Calculated properties

compound  symmetry  method  modulus of elasticity in shear [GPa]  Young's modulus E [GPa]
monoclinic CaV2O6  C2/m  r²SCAN  29  68
Dy5Co19P12  P-62m  r²SCAN  110  278
NiSiO3  C2/c  r²SCAN+U  61  157
chalcopyrite LiAlTe2  -  r²SCAN+rVV10  14  37